Calculated properties

r2SCAN+rVV10 run on Cs3C8 [P-6m2], (0001) surface finished: E_surf = 0.1 J/m²
HSE06 run on Tm2LiAsS2 [P63/mmc, no. 194] finished: E_form = -1.9 eV/atom
PBE run on ZnIr2B2 [I4/mmm, no. 139], (001)-oriented surface finished: E_surf = 1.9 J/m²
r²SCAN run on CuRbH2 [R-3m, no. 166] finished: density = 2.62 g/cc, cohesive energy (E_coh) = 2.34 eV/atom